First-principles data

compound	space group	method	remark	formation energy [eV per atom]
trigonal ZrNbCGe	P-3m1	SCAN+rVV10	doubtful: it includes the strain energy of another functional's geometry	-0.79